Calculated properties

1. polar orthorhombic (Pca21) Hf0.5Zr0.5O2 with Ti on 6.25% of the cation sites, clamped to the polar phase's (111) plane at -1% biaxial strain, in its own lowest orientation, one quasi-random Hf15Zr15Ti2O64 cell: HSE06 on r²SCAN+rVV10 geometries (remark: not checked against measurements) calculated band gap (counting any defect levels) 4.72 eV
2. layered hexagonal (held flat) GaN with Li on 4.17% of the cation sites and Zr on 8.33% of the cation sites, stress-free, one quasi-random Ga42Zr4Li2N48 cell: DFT (LDA) (remark: the same calculation in HSE06 missed its lab check) calculated band gap (counting any defect levels) 1.45 eV
3. La-doped layered hexagonal Al0.75Sc0.25N (12.5% of cation sites, layers held flat), stress-free, one quasi-random Al30Sc12La6N48 cell: HSE06 on r²SCAN+rVV10 geometries (remark: this method missed its lab check) calculated band gap (counting any defect levels) 2.66 eV
4. charge-compensated Al-doped tetragonal ZrO2 (P42/nmc) with Al on 6.25% of cation sites and vacancies on 1.56% of O sites, clamped to the polar phase's (001) plane at -3% biaxial strain, in its own lowest orientation, one quasi-random Zr30Al2O63 cell: r²SCAN+rVV10 (remark: not checked against measurements) calculated band gap (counting any defect levels) 4.24 eV
5. perovskite-type SrTiO3, (001) film at +0.5% biaxial strain, space group Ima2: HSE06 on r²SCAN+rVV10 geometries (remark: not checked against measurements; its symmetry isn't settled) calculated band gap 3.55 eV
6. polar orthorhombic (Pca21) ZrO2 with La on 3.12% of the cation sites and F on 1.56% of the anion sites, stress-free, one quasi-random Zr31LaO63F cell: hybrid DFT (HSE06) (remark: not checked against measurements) calculated band gap (counting any defect levels) 5.55 eV
7. Al,Ta co-doped antipolar orthorhombic Pbca ZrO2 with 6.25% Al and 6.25% Ta on the cation sites, stress-free, one quasi-random Zr28Al2Ta2O64 cell: HSE06 on r²SCAN+rVV10 geometries (remark: not checked against measurements) calculated band gap (counting any defect levels) 5.18 eV
8. ZrO2:Yb (Pca2₁, 6.25% cation-site substitution, 1.56% of O sites vacant for charge balance), stress-free, one quasi-random Zr30Yb2O63 cell, uniform polarization reversal through the tetragonal structure: HSE06 on r²SCAN+rVV10 geometries (remark: 4f levels left out) calculated band gap (at the transition state) 5.23 eV
9. wurtzite Al0.75Sc0.25N with 2.08% In on the cation sublattice, stress-free, one quasi-random Al35Sc12InN48 cell: r²SCAN+rVV10 (remark: the same calculation in HSE06 missed its lab check) calculated band gap (counting any defect levels) 3.97 eV
10. Hf0.5Zr0.5O2:Mg (Pca2₁, 6.25% cation-site substitution, 3.12% of O sites vacant for charge balance), (111) film at +2% biaxial strain, one quasi-random Hf15Zr15Mg2O62 cell: HSE06 on r²SCAN+rVV10 geometries (remark: not checked against measurements) calculated band gap (counting any defect levels) 5.39 eV
11. wurtzite ZnO with 8.33% Ca on the cation sublattice, (0001) film at -2% biaxial strain, one quasi-random Zn44Ca4O48 cell: HSE06 on r²SCAN+rVV10 geometries (remark: this method missed its lab check) calculated band gap (counting any defect levels) 2.76 eV
12. wz-ZnO:Na,Sc with 4.17% Na and 4.17% Sc as percentages of all cation sites, stress-free, one quasi-random Zn44Na2Sc2O48 cell, lowest unconstrained path found for polarization reversal in 48 formula units: HSE06 on r²SCAN+rVV10 geometries calculated band gap (at the transition state) 2.68 eV
13. tetragonal (P42/nmc) Hf0.5Zr0.5O2 with Gd on 6.25% of the cation sites, Sc on 6.25% of the cation sites and compensating vacancies on 3.12% of the O sites, stress-free, one quasi-random Hf14Zr14Gd2Sc2O62 cell: DFT (LDA) (remark: not checked against measurements; 4f levels left out) calculated band gap (counting any defect levels) 3.99 eV
14. ZrO2 (Pca2₁), (011) film at 0% biaxial strain: HSE06 on r²SCAN+rVV10 geometries (remark: not checked against measurements) calculated band gap 5.52 eV
15. wz-GaN:Sr,Hf with 12.5% Sr and 12.5% Hf as percentages of all cation sites, stress-free, one quasi-random Ga36Sr6Hf6N48 cell: DFT (LDA) (remark: the same calculation in HSE06 missed its lab check) calculated band gap (counting any defect levels) 0.97 eV
16. Ruddlesden-Popper Sr3Ti2O7 with 1 Pb for Sr in 2 formula units, stress-free, space group P1: DFT (PBEsol) (remark: not checked against measurements) calculated band gap 1.39 eV